{"formula": "GaB₄P₅", "sg": "Imm2, orthorhombic", "case": "Ge incorporated on the B sublattice (site 1 of 2), 1 in 12", "xc": "r²SCAN+rVV10", "substitution energy [eV]": 2.15}
{"formula": "RbAlPH", "sg": "P6₃mc, hexagonal", "xc": "HSE06", "lattice constant a [Å]": 3.969, "lattice constant c [Å]": 12.77, "density [g/cm³]": 2.753, "mean distance to the nearest neighbour [Å]": 2.107, "shortest distance between two atoms [Å]": 1.660}
{"formula": "WSTe", "sg": "Pm, monoclinic", "case": "nanosheet, 1 layer", "xc": "sX-LDA", "electron affinity [eV]": 3.99}
{"formula": "In₂Te", "case": "film, in (100) orientation,, about 9 Å thick, with Ag for the outermost In", "xc": "HSEsol", "calculated band gap [eV]": 0.00}
{"formula": "HfTiSi", "sg": "P-62m, hexagonal", "xc": "PBEsol", "elastic constant C33 [GPa]": 207.7, "elastic constant C44 [GPa]": 116.9, "Poisson's ratio (Hill average)": 0.245, "longitudinal speed of sound in a polycrystal [km/s]": 5.754, "transverse speed of sound in a polycrystal [km/s]": 3.345, "elastic Debye temperature [K]": 431.7}
{"formula": "MgSc2Sn", "sg": "P4/mmm", "xc": "vdW-DF-C09", "density of states within about 0.4 eV of the Fermi level [states/eV per atom]": 0.965}
{"formula": "Ti2ZrMoC4", "sg": "R3m", "case": "Lu substituting for Zr, 1 in 4", "xc": "HSE06", "density of states within about 0.4 eV of the Fermi level [states/eV per atom]": 0.173}
{"formula": "Zn₄As₇P", "sg": "P1, triclinic", "xc": "r2SCAN", "mean distance from As to its 4 nearest neighbours [Å]": 2.437}